{"compound": "Si(111):Cl (1 Cl per top Si)", "system": "etch step (*Si)3SiCl + HF(g) → (*Si)3SiF + HCl(g) (HF replacing Cl), 1.15 nm² slab model", "method": "r2SCAN+rVV10", "remark": "its k-points omit Γ, so the gap may be too wide", "highest occupied level of the slab (before the step, relative to vacuum) [eV]": -6.03, "lowest unoccupied level of the slab (before the step, relative to vacuum) [eV]": -4.70, "highest occupied level of the slab (after the step, with any gaseous product gone, relative to vacuum) [eV]": -6.09}
{"compound": "amorphous SiO2 film surface with an areal OH density of 4.1/nm²", "system": "full inhibitor layer of ethanol (bound by EtOH + OH* → C2H5O* + H2O), 3.4 molecules per nm² in a 1.45 nm² surface cell", "method": "r2SCAN+rVV10", "remark": "one patch of a glass that a learned potential made; the slab has a lower form; this layer may not form", "highest occupied level of the slab (relative to vacuum) [eV]": -6.82, "lowest unoccupied level of the slab (relative to vacuum) [eV]": -1.16}